MoNiAl2 [P4mm] by PBEsol => ΔHf -0.17 eV per atom
orthorhombic Ga₂InBaGe [Imm2] by optB88-vdW (remark: doubtful: it includes the strain energy of another functional's geometry) => ΔHf -0.43 eV per atom
tetragonal CrV₄ [I4/m] by LDA => density of electronic states g(E) within roughly 0.2 eV on either side of the Fermi level 1.439 states/eV per atom
cubic NaKRbAs [F4̄3m] by LDA => Hill-averaged shear modulus GH 9.48 GPa, polycrystalline Young's modulus (Hill) 24.98 GPa, C11 36.46 GPa, C12 15.86 GPa, C44 8.98 GPa
Mn6GaSn2Si3 [Cmmm], at 4 GPa by MACE-MPA-0 (machine-learned potential) (remark: doubtful: it relaxed to a cell whose proportions differ from the given one's by over 8%) => lowest ω_opt(Γ) (< 0 if imaginary) 79.23 cm-1
cubic Co₄AlNb [F4̄3m] by TM (remark: doubtful) => volume 12.0 Å³ per atom
cubic AlBa₂AsO₆ [Fm3̄m] by SevenNet-0 (machine-learned potential) (remark: without LO-TO splitting) => highest Γ-point phonon frequency 647 cm-1
Fr4Au4SeS3 [Imm2] by PBEsol => electron effective mass 0.35 mₑ
orthorhombic VTi₂Si₃ [Amm2] by optB86b-vdW => density of electronic states g(E) within roughly 0.2 eV on either side of the Fermi level 0.657 states/eV per atom
orthorhombic SnGe₂Pb₂ [Imm2] by PBEsol => density of electronic states g(E) within roughly 0.2 eV on either side of the Fermi level 0.194 states/eV per atom
monoclinic ThCaRb₂S₄ [P2/m] by PBEsol => K0 41 GPa
rhombohedral Sc₂SeS [R3̄m] by MACE-MPA-0 (machine-learned potential) => lowest ω_opt(Γ) (< 0 if imaginary) 142.5 cm-1
InAlB2N4 [Pm], -1.5% uniaxial strain along [001] by MS1 => energy difference ΔE with respect to the unstrained lattice 2.616 meV atom⁻¹, uniaxial tensile stress (negative in compression) -5.868 GPa
SrRhGa3 [I4mm] by SevenNet-l3i5 (machine-learned potential) => Hill-averaged shear modulus GH 14.41 GPa, polycrystalline Young's modulus (Hill) 40.16 GPa, C11 80.82 GPa, C12 39.59 GPa, C13 64.61 GPa, C33 99.97 GPa
InGa3P2As2 [P3m1] by PBEsol (remark: without LO-TO splitting) => highest Γ-point phonon frequency 362 cm-1
orthorhombic Ag₄Pt₃Pd [C222] by r2SCAN => ΔHf 0.01 eV per atom